GGA-PBEsol run on CuGa5Te8 [P-42m] finished: lowest optical phonon at the zone centre (negative if imaginary) = 41.70 cm⁻¹, mean lattice thermal conductivity at 300 K = 3.428 W/(m K), lattice thermal conductivity across the c axis at 300 K = 3.597 W/(m K), lattice thermal conductivity along the c axis at 300 K = 3.090 W/(m K), mean lattice thermal conductivity at 300 K with a single isotope of each element = 3.483 W/(m K)
TPSSh run on BeCdSi2As4 [I-4, no. 82], -1.5% strain applied along the [001] axis finished: volume = 21.4 Å³ per atom
optB86b-vdW run on Au3Cu2Sn [R32, no. 155] finished: energy of formation = 0.04 eV per atom
r2SCAN+D3(BJ) run on RbKAuP [Ama2, no. 40] finished: calculated smallest direct gap = 1.182 eV
v2-sregTM run on NbBSe [R-3m], +1.5% uniaxial strain along [1-100] finished: density of states within about 0.2 eV of the Fermi level = 0.221 states/eV per atom
r2SCAN+SOC run on Ag10PtAu [Fmmm, no. 69], +3% isotropic strain within the (100) plane finished: density of states within about 0.4 eV of the Fermi level = 0.280 states/eV per atom
HSE06 hybrid DFT run on Mg2Zn3Al [R-3m, no. 166], -1.6% isotropic strain within the (0001) plane (remark: without LO-TO splitting) finished: top optical phonon = 327 cm⁻¹
PET-OMAD-S (machine-learned potential) run on Sr2NF [R-3m, no. 166] (remark: without LO-TO splitting) finished: top optical phonon = 420 cm⁻¹
PET-MAD-S 1.6 (machine-learned potential) run on V2S3 [R-3c, no. 167] (remark: without LO-TO splitting) finished: top optical phonon = 435 cm⁻¹
GGA-PBEsol run on AlTaO4 [I41md] finished: highest zone-centre vibration of the computed cell = 871.2 cm⁻¹
GGA-PBEsol run on Li2InGaSe2Te2 [C2, no. 5] (remark: without LO-TO splitting) finished: top optical phonon = 347 cm⁻¹
HSE06 hybrid DFT run on Mg2PbSe3 [C2/m, no. 12] finished: highest zone-centre vibration of the computed cell = 299.9 cm⁻¹